Simulation summary

formula, case, method, remark, core-level Hf 4f7/2 binding-energy shift (relative to the substrate's own line) [eV]
aminated m-HfO2(001) with 3.8 bridging NH2/nm² and 3.8 bridging OH/nm², "surface Hf atom (bonded to 5 O, and to F of the adsorbate; 1.4 Å below the adsorbate-free surface's top heavy atom) beside reacted WF6 (split into F5H2NW (with NH2 from the slab, on Hf and O) and F (on Hf)), coverage 0.95 × 10¹⁴ cm⁻²", HSE06 ΔSCF on r2SCAN+rVV10 geometries, "its lab check passed, but had no case like this; the surface is metastable, as it has a lower form; other products may be lower; less sure for a transition metal in a compound", 0.03